## monoclinic CuInY₄ (space group P2₁/m)
r2SCAN results
cell parameter a: 5.303 Å
b lattice parameter: 7.129 Å
lattice constant c: 8.693 Å

## tetragonal Cu₂GaMn (space group P4/mmm), neutral Cu antisite on the Ga site, 32-atom cell
r2SCAN results
mean outward displacement of first-shell atoms from the defect site: -0.025 Å
maximum displacement of a host atom from its unrelaxed position: 0.028 Å

## tetragonal Cs₂Se₄SnZn (space group I4̄2m)
GAM results
ΔEf: -0.7 eV atom⁻¹

## orthorhombic S₄SnTe (space group Pmn2₁), nanosheet, 1 layer
TASK results
hole effective mass (harmonic mean over directions): 0.563 mₑ

## monoclinic Al₃GaIn₄N₈ (space group Cm), neutral Ga antisite on the Al site (site 1 of 3), 32-atom cell
HISS results
computed widest DOS gap near the Fermi level EF: 2.653 eV
computed highest occupied to lowest unoccupied eigenvalue gap: 2.653 eV

## tetragonal Ir₃Si (space group I4/mcm), Li substituting for Si, 1 in 8
PBEsol results
DOS within ~0.4 eV of EF: 0.697 states/eV per atom

## Cu2ZnSnS4 (space group I-42m), Ca substituting for Sn, 1 in 4
r2SCAN results
substitution energy E_sub: -1.8 eV

## trigonal CoNi₂Si₃V₃ (space group P3m1)
r2SCAN results
DOS within ~0.2 eV of EF: 0.775 states/eV per atom

## trigonal Cd₂HgS₆Zn₃ (space group P3m1), neutral Li interstitial, 36-atom cell, from the pure elements
r2SCAN results
remark: doubtful
defect formation energy: 0.0 eV

## monoclinic CrRu₂(100) surface (space group C2/m), 13.9 Å film
HSEsol results
E_vac − EF: 4.5 eV

## orthorhombic BC₂W₂ (space group Imm2)
PET-MAD-S 1.6 (machine-learned potential) results
remark: doubtful: the cell and its end members may not have kept one structure
mixing energy relative to W₂B₃ and W₂C₃ in the Imm2 structure: 8.554 meV/atom

## InBi (space group P4/nmm), Te substituting for Bi, 1 in 16
HSE06 results
remark: doubtful: it relaxed to a cell whose proportions differ from the given one's by over 8%
substitution energy E_sub: -0.6 eV